Calculated properties

TiSi2 (titanium disilicide) (No. 70), Re substituting for Si, a shortest, b intermediate, c longest by LAK + defect scattering theory (remark: not checked against measurements) → isotropic average of the dilute-limit defect resistivity per at.% 26.5 μΩ cm per at.%
Ta (elemental tantalum) (No. 229), Zn at a substitutional site by r²SCAN + defect scattering theory → dρ_0/dc (c → 0) 5.12 μΩ cm per at.%